Simulation summary

With ωB97M-V//ωB97X-D3(BJ), we obtain for the reaction SiHFClBr(g) + e⁻ → SiHFCl⁺(g) + Br(g) + 2e⁻ (remark: not checked against measurements) a thermochemical threshold energy at 0 K of 12.01 eV. With CCSD(T)//ωB97X-D3(BJ), we obtain for the gas-phase ion-pair formation e⁻ + SnH3F → SnH2F⁺ + H⁻ + e⁻ (remark: not checked against measurements) a thermochemical threshold energy at 0 K of 10.54 eV.